Compound  Space group  System  Functional  Remark  Result
free-standing HfO2 slab (parent phase: antipolar orthorhombic Pbca, orientation: (211), cation layers: 5)  -  10.0 × 5.2 × 5.0 Å cell setting, +3% equibiaxial strain, adsorbate-free  r2SCAN+rVV10  not checked against measurements  surface formation energy (mean of both faces, relative to the equally strained crystal) 1.73 J/m²; total energy minus that of the strain-free bulk P21/c structure 611.2 meV per cation; energy of the corresponding bulk at the same strain with respect to unstrained monoclinic (P21/c) bulk 98.5 meV per cation; unsigned vacuum potential jump ΔV_vac between opposite faces 0.70 eV
titanium monosilicide (TiSi)  Pnma, orthorhombic  (101) surface, outer planes as cut: Ti/TiSi/Si/Si at depths of 0.0/1.0/1.4/2.2 Å, axes: 6.5 × 3.6 × 5.0 Å  optB88-vdW//rev-vdW-DF2  not checked against measurements  surface formation energy 2.38 J/m²
nickel disilicide (NiSi2)  -  (112) surface, structure: fluorite (C1), reconstruction: none, vicinal to: (111), terrace termination: full Si-Ni-Si layer, edge termination: second lowest in PBEsol energy at mid-range μ, least coordinated atom: Si (CN 5), Si surplus over bulk and terraces: 1 per period  r2SCAN+rVV10 on rescaled PBEsol geometries  not checked against measurements  surface formation energy (chemical potentials midway between the pure elements' limits) 1.76 J/m²
free-standing (010) slab of monoclinic (P21/c) Hf0.5Zr0.5O2 with 6 cation layers  -  plane-by-plane Hf/Zr alternation, 1 × (3 O exchanged for 2 N) per surface, cell area 27 Å²  r2SCAN+rVV10  not checked against measurements  surface formation energy (mean of both faces, relative to the crystal and free NH3 and H2O at 0 K) 5.38 J/m²; ΔE vs. bulk m-phase (P21/c) and free NH3 and H2O at 0 K 1488.0 meV per cation; ΔE_rxn for the bare film reacting with NH3 to release H2O, per 3 O exchanged for 2 N (negative = exothermic) 6.130 eV; unsigned vacuum potential jump ΔV_vac between opposite faces 2.08 eV; ΔIP vs. bare film (bulk VBM reference, mean of both surfaces) -1.01 eV
freestanding anatase (I41/amd) TiO2 (110) slab with 18 cation layers  -  bare surfaces  HSE06 on r2SCAN+rVV10 geometries  not checked against measurements  surface formation energy (mean of both faces) 1.23 J/m²; unsigned vacuum potential jump ΔV_vac between opposite faces 0.00 eV
unsupported (-201) nanosheet of 8 cation layers taken from the θ polymorph of Al2O3 (C2/m)  -  Miller indices referred to a 11.8 × 2.9 × 5.6 Å cell, clean surface  LDA on r2SCAN+rVV10 geometries  not checked against measurements  surface formation energy (mean of both faces) 1.46 J/m²; energy relative to the bulk α (corundum, R-3c) phase 361.4 meV per cation; energy of the crystal that it was cut from relative to the bulk α (corundum, R-3c) phase 127.8 meV per cation; unsigned vacuum potential jump ΔV_vac between opposite faces 0.00 eV
a free-standing (011) film of 5 cation layers cut from monoclinic (P21/c) ZrO2  -  bare  one-shot HSE06 on r2SCAN+rVV10 orbitals and geometries  not checked against measurements  surface formation energy (mean of both faces) 1.63 J/m²; E_rel (reference: bulk monoclinic P21/c) 770.1 meV per cation
unsupported MgO(210) film (NaCl structure, Fm-3m, 5 cation layers)  -  bare surfaces  HSE06 on r2SCAN+rVV10 geometries  not checked against measurements  surface formation energy (mean of both faces) 1.84 J/m²; energy relative to the bulk rock salt (Fm-3m) phase 901.1 meV per cation; unsigned vacuum potential jump ΔV_vac between opposite faces 0.01 eV
ruthenium aluminide (RuAl)  Pm-3m, cubic  (5 -1 1) face, unreconstructed, vicinal to Al-ended (100), lowest-energy edge termination in PBEsol at midway chemical potentials, whose least coordinated atom is Al with 6 neighbours, stoichiometric  r2SCAN+rVV10 on rescaled PBEsol geometries  not checked against measurements  surface formation energy (chemical potentials midway between the pure elements' limits) 1.98 J/m²
pentamolybdenum trisilicide (Mo5Si3)  I4/mcm, tetragonal  (110) surface, outer planes as cut: Si2/Mo2/Si/Mo2 at depths of 0.0/1.0/1.1/2.1 Å, axes: 9.7 × 9.7 × 4.9 Å  optB88-vdW//rev-vdW-DF2  not checked against measurements  surface formation energy (at mid-range chemical potentials) 2.03 J/m²
nickel monosilicide (NiSi)  Pnma, orthorhombic  (011) surface, outer planes as cut: Si2/Si2/Ni2/Ni2 at depths of 0.0/1.0/1.7/2.1 Å, axes: 5.2 × 3.4 × 5.6 Å  rev-vdW-DF2  not checked against measurements; the surface reconstructs far from this termination  surface formation energy (at mid-range chemical potentials) 1.88 J/m²; surface formation energy (Si-poor limit) 2.05 J/m²; surface formation energy (Si-rich limit) 1.71 J/m²
a free-standing (001) film of 8 cation layers cut from β (C2/m) Ga2O3  -  indexed on a 12.2 × 3.0 × 5.8 Å cell, bare  one-shot HSE06 on r2SCAN+rVV10 orbitals and geometries  not checked against measurements  surface formation energy (mean of both faces) 1.45 J/m²; energy relative to the bulk β (C2/m) phase 210.7 meV per cation
dinickel silicide (Ni2Si)  Pnma, orthorhombic  (102) surface, outer planes as cut: Si/Ni/Ni/Ni2 at depths of 0.0/0.2/0.7/1.1 Å, axes: 5.0 × 3.7 × 7.0 Å  rev-vdW-DF2  not checked against measurements  surface formation energy (at mid-range chemical potentials) 2.55 J/m²; surface formation energy (Si-poor limit) 2.40 J/m²; surface formation energy (Si-rich limit) 2.70 J/m²
rhodium silicide (Rh2Si)  Pnma, orthorhombic  (010) surface, axes: 5.5 × 3.9 × 7.4 Å  optB88-vdW//rev-vdW-DF2  not checked against measurements  surface formation energy 2.12 J/m²
RhSi  Pnma  (011) surface, outer planes as cut: Rh2/Si2/Si2/Rh2 at depths of 0.0/0.7/1.8/2.5 Å, axes: 5.6 × 3.1 × 6.4 Å  optB88-vdW//rev-vdW-DF2  not checked against measurements  surface formation energy 2.28 J/m²
W  Im-3m  (5 5 -2) surface, unreconstructed, vicinal to (110)  LDA on rescaled PBEsol geometries  not checked against measurements  surface formation energy 3.95 J/m²
free-standing (0001) film of 4 cation layers cut from layered hexagonal (P63/mmc) ZnO  -  Miller indices referred to a 3.4 × 3.4 × 4.4 Å cell, clean surface  r2SCAN+rVV10  not checked against measurements  surface formation energy (mean of both faces) 0.74 J/m²; energy difference ΔE relative to the bulk P63mc wurtzite polymorph 339.1 meV per cation; energy of the crystal that it was cut from relative to the bulk wurtzite (P63mc) phase 106.9 meV per cation; unsigned vacuum potential jump ΔV_vac between opposite faces 0.00 eV
zirconium disilicide (ZrSi2)  Cmcm, orthorhombic  (011) surface, outer planes as cut: Zr/Si2/Zr/Si at depths of 0.0/0.5/1.0/1.2 Å, axes: 3.7 × 14.8 × 3.7 Å  r2SCAN+rVV10//rev-vdW-DF2  not checked against measurements  surface formation energy (at mid-range chemical potentials) 2.03 J/m²
Ti5Si3  P63/mcm  (10-10) surface, outer planes as cut: Ti2Si2/Ti2/Ti2/Si2 at depths of 0.0/1.6/2.2/2.5 Å  rev-vdW-DF2  not checked against measurements  surface formation energy (at mid-range chemical potentials) 2.39 J/m²; surface formation energy (Si-poor limit) 2.48 J/m²; surface formation energy (Si-rich limit) 2.30 J/m²